InGa₅AlAs₇ (No. 8) / DFT-r2SCAN / unit-cell edge length a 13.44 Å / cell length b 4.049 Å / c 12.17 Å
Li₃PdGa₂Al₃ (No. 189) / DFT-r2SCAN / unit-cell edge length a 7.383 Å / c 2.928 Å / mass density 4.177 g cm⁻³ / avg. NN distance r_NN 2.649 Å / mean nearest-neighbour (NN) distance of palladium for a coordination number of 11 2.690 Å
VNi12Ga3 (P4/mmm), Zn substituting for Ni (site 2 of 5), 4.17% Zn / DFT-PBEsol / unit-cell edge length a 3.551 Å / c 13.94 Å / doped-site bond distance d_avg, averaged over the 12 nearest neighbours 2.504 Å / ΔV_atom/V_atom 0.683 %
SrS₃ (strontium trisulfide) (No. 41) / DFT-r2SCAN / unit-cell edge length a 6.920 Å / cell length b 8.127 Å / c 7.163 Å